ωB97M-V//r2SCAN+rVV10 predicts that the reaction Zr(NH2)2* + F* + NH3(g) → Zr(NH2)3* + HF(g) at a top Zr atom (originally bonded to 6 F; already out on the surface, 6.4 Å from its lattice site) on fluorinated (-111) surface of monoclinic ZrO2 with 18.0 F atoms per nm² (surface: rebuilt, cell area: 1.33 nm²) (remark: not checked against measurements; a state may be metastable; includes a rearrangement of the surface; the surface has many rebuilt forms, and lower ones may exist; the surface is metastable, as it has a lower form) has a reaction energy of the ligand's uptake of 0.24 eV.
ωB97M-V//r2SCAN+rVV10 predicts that the reaction Hf(acnac)2* + F* + Hacnac(g) → Hf(acnac)3* + HF(g) (acnac = 4-iminopent-2-en-2-olate) at a top Hf atom (originally bonded to 6 F) on (100) surface of HfF4 (lateral cell area of 1.52 nm²) (remark: not checked against measurements; a state may be metastable) has a reaction energy of the ligand's uptake of 0.99 eV.
rev-vdW-DF2//r2SCAN+rVV10 gives the reaction Al(HCOO)* + F* + HCOOH(g) → Al(HCOO)2* + HF(g) at a top Al atom (originally bonded to 3 F and 3 O) on fluorinated α-Al2O3 (0001) surface with an F coverage of 10.2 nm⁻² (surface: rebuilt, cell area: 1.37 nm²) (remark: not checked against measurements; the surface has many rebuilt forms, and lower ones may exist) a reaction energy of the ligand's uptake of -0.22 eV.